Calculated properties

compound & space group & method & distance to the next valence band of its spin [eV] \\
\hline
SrMnF4 & I41/a & r²SCAN+U & 0.15 \\
LiAgZnF6 & P42nm & DFT (r2SCAN) & 0.00 \\